First-principles data

formula, symmetry, method, remark, isotropic shear modulus μ (Hill approximation) [GPa], E_Hill [GPa], νH, aggregate compressional wave velocity VP [km/s], S-wave velocity of the polycrystalline material [km/s], Debye temperature from elastic constants [K]
orthorhombic AlNiAuMn, #47, PET-OMat-S (machine-learned potential), not the ground state, 49.18, 129.1, 0.312, 4.234, 2.213, 306.1